First-principles data

Crystal; Case; Functional; Remark; Reaction energy at infinite separation of the adsorbed species [eV]
reaction star-C4* → CCC* + C* on Si-terminated PtSi(011) (axes b < a < c); star-C4: three bare carbon atoms around a fourth; RPBE//rev-vdW-DF2; "not checked against measurements; the surface itself rearranges"; -0.81